Calculated properties

Q: What does rev-vdW-DF2//r2SCAN+rVV10 give for dicarbonyl(cyclopentadienyl)cobalt adsorbed on a full inhibitor layer of aniline (bound by aniline → C6H6N* + ½ H2; 1.9 per nm²) on bare Ru(0001) (1.57 nm² cell) (remark: not checked against measurements)?
A: The molecular ΔE<sub>ads</sub> (negative for binding) is -2.85 eV.

Q: What does HSE06 on r2SCAN+rVV10 geometries give for planar-constrained hexagonal h-AlN with 33.3% of the cations replaced by Gd (stress-free, one quasi-random Al32Gd16N48 cell) (remark: not checked against measurements; 4f levels left out)?
A: The VBM relative to wurtzite, aligned at the anions is 0.84 eV and the conduction band minimum relative to that of the wurtzite phase, anion-aligned is -0.54 eV.

Task: estimate the HSE06-D3(BJ)//r2SCAN+rVV10 result for the ligand transfer F* + BBr3 → Br* + BFBr2, which hands Br to a top Hf atom (originally bonded to 5 F and 3 O) on fluorinated monoclinic HfO2(-111), with 18.3 F per nm² (1.31 nm² cell) (remark: not checked against measurements; a surface atom is also pulled from its site; the product has a lower form; the starting site has a lower form; the surface is metastable, as it has a lower form).
Answer: reaction energy ΔE = E(separated products) − E(separated reactants) 0.04 eV and reaction energy of the product desorption step 0.53 eV

Task: estimate the PBE0-D3(BJ) result for the gas-phase reaction Nb(NEtMe)5 → Nb(NHMe)(NEtMe)4 + C2H4.
Answer: size of the imaginary frequency along the reaction coordinate at the transition state 659 1/cm, breaking C-H bond length in the transition state 1.775 Å, breaking N-C bond length in the transition state 1.552 Å and d(N-H) of the forming bond in the transition state 1.119 Å

Task: estimate the ωB97X-D3(BJ) result for gaseous ZrCpBr (name: bromo(cyclopentadienyl)zirconium).
Answer: Hirshfeld charge q(Zr) 0.39 e, Hirshfeld charge of the cyclopentadienyl ligand -0.12 e, Hirshfeld charge q(Br) -0.28 e, Hirshfeld spin population on the Zr atom 1.71, Hirshfeld spin population on the Cp ligand 0.26 and Hirshfeld spin population on the Br atom 0.04

Task: estimate the B2GP-PLYP-D3(BJ)//ωB97X-D3(BJ) result for the gas-phase dissociation SiCl2(OMe) → SiCl(OMe) + Cl (remark: not checked against measurements).
Answer: energy required to break the bond at T = 0 K 2.69 eV

Task: estimate the DFT (PBEsol) result for Ba-substituted polar orthorhombic Hf<sub>0.5</sub>Zr<sub>0.5</sub>O<sub>2</sub> with Ba on 3.12% of cation sites and 1.56% of the O sites vacant to compensate it ((001) film at 0% biaxial strain, one quasi-random Zr16Hf15BaO63 cell, single domain, axis 1 the long one and 3 along the polarization as counted from fluorite) (remark: not checked against measurements).
Answer: elastic tensor component C<sub>11</sub> 357 GPa, elastic tensor component C<sub>22</sub> 351 GPa, elastic tensor component C<sub>33</sub> 353 GPa, elastic tensor component C<sub>23</sub> 117 GPa, elastic tensor component C<sub>13</sub> 109 GPa and elastic tensor component C<sub>12</sub> 137 GPa

Q: What does ωB97M-V//ωB97X-D3(BJ) give for gaseous VF3 (name: vanadium trifluoride)?
A: The V 3d character of the excess-electron orbital in the relaxed anion is 72 %, the V 4s character of the excess-electron orbital in the relaxed anion is 26 % and the RMS radius of the excess-electron orbital in the relaxed anion is 1.4 Å.

Task: estimate the r2SCAN+rVV10 result for RuO<sub>4</sub> on unpassivated, bare Cu(111) (coverage 1.14 per nm², intact) (remark: this method missed its lab check).
Answer: adsorbate binding energy E<sub>b</sub> (more negative = stronger binding) -3.62 eV

Task: estimate the RPBE//rev-vdW-DF2 result for AlH<sub>3</sub>Cl adsorbed on NiAl(110) exposing both Al and Ni atoms (remark: the same calculation in rev-vdW-DF2 missed its lab check).
Answer: formation energy relative to Al(s), HCl(g) and H<sub>2</sub>(g) -1.69 eV

Task: estimate the r2SCAN + transition-state theory with a kT/h prefactor result for oxygen atom at a regular site near the amorphous Al<sub>2</sub>O<sub>3</sub>/amorphous InGaZn<sub>4</sub>O<sub>7</sub> interface (0.2 Å into the amorphous InGaZn4O7 from interface 2, total charge +1, reaction: O-H → H on another O, sought towards the channel's middle) (remark: one path at one site in one model; not checked against measurements).
Answer: log10 of the ZPE-corrected forward rate constant in s⁻¹ at 125 °C 5.7, log10 of the ZPE-corrected forward rate constant in s⁻¹ at 400 °C 8.9, zero-point-corrected log10 of the reverse reaction rate in s⁻¹ at 125 °C 10.2 and zero-point-corrected log10 of the reverse reaction rate in s⁻¹ at 400 °C 11.6

Q: What does r2SCAN ΔSCF on r2SCAN+rVV10 geometries give for an Al atom (bonded to H and 2 C, and to 3 Si of the surface) of intact adsorbed AlHMe2 on Si(100)-p(2×2) (clean, buckled dimers) (coverage 0.85 per nm²) (remark: not checked against measurements; at best metastable, as a reacted form is lower; less sure, as electrons probably drifted into a level that the hole pulls down)?
A: The core-level Al 2p3/2 binding-energy shift (relative to Al bonded to H and 2 C in gaseous AlHMe2) is -0.11 eV and the final-state (screening) part of the Al 2p3/2 shift (relative to Al bonded to H and 2 C in gaseous AlHMe2) is -3.03 eV.

Q: What does scalar-relativistic r2SCAN give for the O–Pt pair (neutral atoms, isolated) (lowest electronic state found, positive if the Pt end is positive)?
A: The permanent dipole moment (PDM) at R = 0.2 Å is 0.49 D, the permanent dipole moment (PDM) at R = 0.25 Å is 0.12 D, the permanent dipole moment (PDM) at R = 0.3 Å is 0.75 D, the permanent dipole moment (PDM) at R = 0.35 Å is 0.94 D, the permanent dipole moment (PDM) at R = 0.4 Å is 0.53 D and the permanent dipole moment (PDM) at R = 0.45 Å is -0.15 D.

Q: What does rev-vdW-DF2 give for C<sub>6</sub>H<sub>6</sub>-precovered Mo(110) (1.1 C<sub>6</sub>H<sub>6</sub> per nm²) with adsorbed NH<sub>2</sub> (1.75 nm² cell) (remark: this method missed its lab check on clean surfaces; the clean surface's cell may differ in width)?
A: The change in adsorption energy relative to the clean surface (positive = weaker binding) is 0.07 eV.

Q: What does r2SCAN+rVV10 with HSE06 band edges give for the Mn<sub>i</sub> defect in zinc blende InAs [F-43m] (remark: a lower state may be missing; a further charge may be stable; this method missed its lab check)?
A: The maximum stable charge state is 2 e and the minimum stable charge state is 1 e.

Q: What does DFT (r2SCAN) give for an O atom (bonded to 1 Ga and 2 Zn; 3.81 Å from the defect) at interstitial H (charge +1; as a hydroxyl; nearest metals Zn at 2.4 Å, Zn at 2.4 Å, Zn at 2.6 Å, Zn at 2.8 Å and Zn at 2.8 Å) in amorphous Ga-Zn oxide (Ga:Zn = 1:5) (remark: such values missed their lab check; a learned potential made the glass; includes a lasting rearrangement of the glass)?
A: The oxygen-17 quadrupolar coupling C_Q is 4.34 MHz and the η<sub>Q</sub> is 0.07.

Q: What does LAK on r2SCAN geometries give for an O atom (bonded to 3 In and 1 Ga; 3.22 Å from the defect) at an O vacancy (charge 0; the missing O was bonded to 3 In and 1 Zn; nearest metals In at 1.7 Å, In at 2.1 Å, Zn at 2.3 Å, In at 2.4 Å and Zn at 3.3 Å) in amorphous In-Ga-Zn oxide (In:Ga:Zn = 4:1:1) (remark: such values missed their lab check; a learned potential made the glass; it may ionize in a larger cell)?
A: The oxygen-17 quadrupolar coupling C_Q is 1.80 MHz.

Task: estimate the DD-PBE0 on HSE06 geometries result for the Cu<sub>Zn</sub>–F<sub>O</sub> center in zincite (ZnO) (charge +1, spin 1/2, about Cs symmetry).
Answer: total spin-up minus spin-down population of the Cu atoms 0.74 electrons, total spin-up minus spin-down population of the F atoms 0.00 electrons, total spin-up minus spin-down population of the O atoms 0.24 electrons and total spin-up minus spin-down population of the Zn atoms 0.01 electrons

Task: estimate the CCSD(T)//ωB97X-D3(BJ) result for gaseous GeMe3I (name: iodotrimethylgermane) (remark: not checked against measurements).
Answer: vertical ionisation energy (VIE) 9.03 eV, IP_ad 8.72 eV and adiabatic EA with the anion optimized to a complex of weakly interacting fragments 0.16 eV

Task: estimate the DFT (r2SCAN) result for an extra Co atom in amorphous InGaZnO4 (charge +2, mean over cells) (remark: a learned potential made the glass).
Answer: Q<sub>Bader</sub>(Co) at the initial minimum of the migration path 1.35 e, total magnetic moment in the initial state of migration 3 μ_B, nearest-neighbor distance of Co in the initial state of migration 1.93 Å and strain energy of the glass in the initial state of migration 3.20 eV

Q: What does scalar-relativistic MP2 give for the Be–Pd pair (neutral atoms, isolated) (lowest electronic state found, relative to the separate atoms) (remark: not checked against measurements)?
A: The two-body interaction energy at 0.125 Å separation is 8472.5 eV, the two-body interaction energy at 0.15 Å separation is 6138.9 eV, the two-body interaction energy at 0.2 Å separation is 3622.3 eV, the two-body interaction energy at 0.25 Å separation is 2337.9 eV, the two-body interaction energy at 0.3 Å separation is 1554.2 eV and the two-body interaction energy at 0.35 Å separation is 1058.4 eV.

Q: What does DFT (r2SCAN) give for the Σ5 (210)[001] symmetric tilt grain boundary in L12 Al3Sc (remark: not checked against measurements)?
A: The GB energy is 0.9 J m-2 and the excess volume divided by interface area, δV is 0.41 Å.

Q: What does r2SCAN+rVV10//rev-vdW-DF2 give for the reaction TiBr4* + Si* → TiBr3* + SiBr* on Si-terminated C54-TiSi2(111) (remark: this method puts whole depositions too far uphill; the surface itself rearranges)?
A: The reaction energy relative to isolated adsorbed species, without coadsorbate interactions is -0.07 eV.

Task: estimate the r2SCAN ΔSCF on r2SCAN+rVV10 geometries result for a C atom (in a molecule with no bond to the surface; bonded to 3 H and C; one of 4 alike) of intact adsorbed Si(OEt)4 on SiO<sub>2</sub> (amorphous, Si-CH<sub>3</sub> coverage 4.1 nm⁻²) (coverage 0.69 per nm²) (remark: its lab check passed, but had no case like this; one small patch, and a learned potential made the glass).
Answer: E<sub>B</sub>(C 1s) (adsorbate-free surface E<sub>vac</sub> = 0, calibrated to one experimental line) 289.31 eV